DFT results

## AlN (P63mc) at a doping level of 3.0×10²¹ cm⁻³ (6.25% substitution of Al by Sn), periodic dopants in charge state q = 0, undoped lattice parameters from r2SCAN, w/o SOC
LAK on r2SCAN geometries results
remark: not checked against measurements
mean energy of the majority-spin Sn p level in the conduction band (above the valence band edge): 5.69 eV
bottom of the majority-spin Sn p level in the conduction band (above the valence band edge): 5.26 eV
top of the majority-spin Sn p level in the conduction band (above the valence band edge): 6.24 eV
filling of the majority-spin Sn p level in the conduction band: 0.0 %
share on Sn of the majority-spin Sn p level in the conduction band: 36 %